formula	case	theory	remark	ligand uptake energy (negative = exothermic) [eV]
NiCl2(10-14) with one added NiCl2 unit	reaction Ni(C2H5)* + Cl* + C2H6(g) → Ni(C2H5)2* + HCl(g) at the added Ni atom (originally bonded to 4 Cl), 1.44 nm² cell	r2SCAN+rVV10	not checked against measurements	1.68